First-principles data

Task: estimate the r2SCAN meta-GGA result for an O atom (bonded to 1 In and 2 Ga; 2.31 Å from the defect) at interstitial H (charge -1; as a hydroxyl; nearest metals Ga at 2.5 Å, In at 2.7 Å, Ga at 2.7 Å, Ga at 2.9 Å and Ga at 2.9 Å) in In-Ga-O in the amorphous phase (In:Ga at. ratio 1:5) (remark: not checked against measurements; a learned potential made the glass; metals trap two of the electrons, and in HSE06 such forms are almost never as stable as charge +1; without the cell's charged background, about 0.2 eV higher per unit of positive charge; with the core hole its sign may differ).
Answer: initial-state O 1s core-level binding energy shift relative to the O average in the defect-free film -0.04 eV and initial-state chemical shift of the O 1s XPS binding energy from the same atom's defect-free value -0.17 eV

Task: estimate the DD-PBE0 on HSE06 geometries result for Al on La's site next to Zr on La's site in hexagonal La2O3 (P-3m1) (charge 0, spin 1/2, about Cs symmetry, nucleus: La with 7 O at 2.40 to 2.65 Å, 4.01 Å from the atom with the most spin, mean of 2 alike) (remark: hardly checked against measurements for such a metal; this charge is never the stable one; the isotropic part lacks core polarization).
Answer: isotropic HFCC for lanthanum-139 19.0 MHz and ¹³⁹La dipolar hyperfine term A_dip (A∥ = A_iso + 2A_dip) 0.79 MHz

Q: What does DD-PBE0 on HSE06 geometries give for a pair made of a Ti atom occupying a Hf lattice site and an Y atom occupying a Hf lattice site (Ti_Hf–Y_Hf) in ordered Hf0.5Zr0.5O2 (Pc, #7) (polar orthorhombic phase, Hf and Zr in alternate (001) planes, charge 0, spin 1/2, about C1 symmetry, nucleus: Zr with 7 O at 2.03 to 2.25 Å, 3.18 Å from the atom with the most spin) (remark: hardly checked against measurements for such a metal; a lower, rearranged state exists; the isotropic part is numerically unsure by about 3 MHz; the isotropic part lacks core polarization)?
A: The isotropic component of the ⁹¹Zr hyperfine tensor is 2.69 MHz.

Q: What does r2SCAN+rVV10 give for polar orthorhombic (Pca21) Hf0.5Zr0.5O2 with La on 12.5% of the cation sites and compensating vacancies on 3.12% of the O sites (clamped to the polar phase's (111) plane at +2% biaxial strain, in its own lowest orientation, one quasi-random Hf14Zr14La4O62 cell) (remark: not checked against measurements; the polar phase is strongly distorted; the best-oriented polar phase is strongly distorted)?
A: The total energy relative to the ferroelectric orthorhombic (Pca2_1) film is -3.1 meV per formula unit.

Task: estimate the HSE06-D3(BJ)//r2SCAN+rVV10 with a ωB97M-V cluster correction result for the etch step (*C)3Si• + Br2(g) → (*C)3SiBr + Br(g) (the dangling bond taking Br from Br2) on 4H-SiC(0001), with one H on each top Si atom (0.98 nm² cell) (remark: r2SCAN+rVV10 missed its lab check on barriers; no saddle was found; on the hexagonally stacked one of this polytype's two terraces; semilocal DFT tends to lower or remove radicals' barriers).
Answer: overall activation barrier including desorption (largest uphill energy difference from any state to a later one) 0.21 eV

Task: estimate the DFT (PBEsol) result for interstitial N at the 1/2⟨111⟩ 71° mixed dislocation in Ta (Im-3m) (Burgers vector 1/2⟨111⟩, line along ⟨111⟩, glide plane (110), one defect per 8.5 Å of line).
Answer: shortest bond length of N at the dislocation core 2.09 angstrom, Löwdin charge on N at the dislocation core -0.59 e, distance of the lowest-energy site from the dislocation core centre 2.8 angstrom and excess Voronoi volume of its most stable site in the clean dislocation core 2.8 %

Q: What does r2SCAN ΔSCF give for a pair made of a Be atom occupying a Ga lattice site and a S atom occupying an As lattice site (Be_Ga–S_As) in zinc-blende gallium arsenide (F-43m, #216) (charge 0, atom: S with 1 Be at 2.29 Å and 3 Ga at 2.47 Å, part of the defect) (remark: such values missed their lab check, which had only other elements; one k-point can split like atoms by about 0.3 eV)?
A: The ΔEB(S 2p) relative to S_As (q = +1) is -0.29 eV, the initial-state contribution to the S 2p core-level shift relative to substitutional S on the As site in charge state +1 is -0.36 eV and the final-state component of the S 2p CLS (vs. S_As with q = +1) is 0.07 eV.

Task: estimate the HSE06 on r2SCAN geometries result for a Ga atom (neighbours O at 1.86, 1.87 and 1.87 Å; nearest metal Ga at 2.75 Å; 1.97 Å from the defect) with the most spin in its sphere at an O vacancy holding one H (charge 0; as H on metal; the missing O was bonded to 3 Ga; nearest metals Ga at 1.7 Å, Ga at 2.0 Å, Ga at 2.0 Å, Zn at 3.5 Å and Ga at 3.5 Å) in Ga-Zn-O in the amorphous phase (Ga:Zn at. ratio 2:1) (remark: not checked against measurements; a learned potential made the glass; this method's Ga and In couplings were 30 to 70% too small in two measured radicals; the isotropic part lacks core polarization; this form is never the stable one in HSE06).
Answer: ⁶⁹Ga isotropic hyperfine coupling constant 2200 MHz, ⁶⁹Ga principal HFCC (smallest in magnitude) 2133 MHz, ⁶⁹Ga hyperfine tensor eigenvalue of second-largest magnitude 2137 MHz and principal ⁶⁹Ga HFCC (largest in magnitude) 2328 MHz

Task: estimate the r2SCAN+rVV10 result for the band of the symmetric Si-H stretch of SiH3 bonded to Si (2 modes per cell) at the reacting site after the step Si2H6(g) → SiH3* + SiH3* (at the two atoms of one dimer (bare Si and bare Si)) on otherwise H-covered Si0.75Ge0.25(001)-2×1 (2.4 nm² cell) (remark: not checked against measurements; the product may have lower forms).
Answer: per-cell infrared absorption intensity for light polarized normal to the surface 35 km/mol

Task: estimate the HSE06 ΔSCF on r2SCAN geometries result for an O atom (neighbours Zn at 1.88 Å (which has 4 O), Zn at 1.91 Å (3 O), Zn at 1.97 Å (4 O); 2.32 Å from the defect) at an O vacancy with one H 3.4 Å away (charge -1; as H on metal; the missing O was bonded to 4 Zn; the metals nearest to the vacant site are In at 1.8 Å, Zn at 1.9 Å, Zn at 1.9 Å, Zn at 2.7 Å and Zn at 3.1 Å) in amorphous In-Zn oxide (In:Zn = 1:3) (remark: not checked against measurements; a learned potential made the glass; it may ionize in a larger cell; metals trap two of the electrons, and in HSE06 such forms are almost never as stable as charge +1; without the cell's charged background, about 0.2 eV higher per unit of positive charge).
Answer: O 1s core-level shift (CLS) from the mean O binding energy in the pristine film -1.40 eV

Q: What does HSE06 on r2SCAN geometries give for an extra Zr atom in hydrogenated amorphous silicon nitride (SiN:H) with 20% H (charge 0, mean over cells' lowest sites) (remark: not checked against measurements; the glass is a bond-switching model; the guest binds to a flaw of the glass in some cells)?
A: The solution energy (atomic Zr reference) is -6.29 eV.

Q: What does DFT (PBEsol) give for yttrium and phosphorus co-doped HfO2, monoclinic P21/c polymorph, 6.25% and 6.25% of cation sites respectively (zero pressure, one Hf28Y2P2O64 SQS)?
A: The one third of the trace of the static dielectric tensor at fixed strain is 17.9, the smallest principal component of the clamped static dielectric tensor is 15.1, the intermediate principal component of the static permittivity tensor (clamped) is 17.4 and the largest principal low-frequency dielectric constant, clamped (fixed strain) is 21.1.

Q: What does r2SCAN+rVV10 give for the reaction TiCl4 → TiCl3* + Cl* (dissociative adsorption) on bare GaN(10-10) (lateral cell size 0.99 nm²)?
A: The ε_HOMO of the starting slab relative to the vacuum level is -5.87 eV and the lowest unoccupied eigenvalue of the slab prior to the step (E_vac = 0) is -3.96 eV.

Task: estimate the r2SCAN meta-GGA result for Sb on Ni's site in Ni2Si (Pnma) (the lowest of the inequivalent sites) (remark: not checked against measurements).
Answer: solution energy of Sb relative to bulk Sb and bulk Ni 4.44 eV

Q: What does DFT (PBEsol) give for aluminum antimonide (F-43m, #216) (under uniaxial tension along [100], all other stress components relaxed)?
A: The true tensile stress σ at ε = 30% is 14.2 GPa and the true tensile stress σ at ε = 32.5% is 12.9 GPa.

Task: estimate the r2SCAN meta-GGA result for an In atom (bonded to 6 O; 3.61 Å from the defect) at an O vacancy with one H 3.1 Å away (charge -1; as H on metal; the missing O was bonded to 3 Ga; the metals nearest to the vacant site are Ga at 1.6 Å, Ga at 2.3 Å, Ga at 2.6 Å, Ga at 3.0 Å and Zn at 3.2 Å) in non-crystalline In–Ga–Zn oxide with [In]:[Ga]:[Zn] = 1:4:1 (remark: not checked against measurements; a learned potential made the glass; it may ionize in a larger cell; metals trap two of the electrons, and in HSE06 such forms are almost never as stable as charge +1; includes a lasting rearrangement of the glass; without the cell's charged background, about 0.2 eV higher per unit of positive charge; with the core hole its sign may differ).
Answer: initial-state In 1s core-level binding energy shift relative to the In average in the defect-free film -0.13 eV and initial-state chemical shift of the In 1s XPS binding energy from the same atom's defect-free value 0.01 eV